## SbInP2 (Cm, no. 8)
PBEsol results
first-shell ⟨d⟩ at the Sb site: 2.629 angstrom

## antimony(III) selenide (P2_1/m, no. 11)
r2SCAN results
first-shell ⟨d⟩ at the Sb site: 3.072 angstrom

## NaKSb2O6 (R3, no. 146)
PBE results
remark: doubtful: the result may have an error that comes from the set-up or the analysis
first-shell ⟨d⟩ at the Sb site: 2.030 angstrom